InAs (110) surface, no adsorbates, etch step *AsH2 + *AsH → *As + AsH3(g) (AsH3 forming from AsH2 and a neighbouring AsH; once the site has reacted with 3 HBr), surface area of 1.57 nm² per cell by r²SCAN+rVV10 → r(As-H) at the TS, bond formed 1.93 Å, arsenic-hydrogen distance in the transition-state geometry, for the bond that breaks 1.76 Å, As–In distance at the saddle point, shorter of two bonds broken by the reaction 2.66 Å, As–In distance at the saddle point, longer of two bonds broken by the reaction 3.63 Å, lower-bound estimate of the imaginary harmonic frequency at the transition state 566 cm-1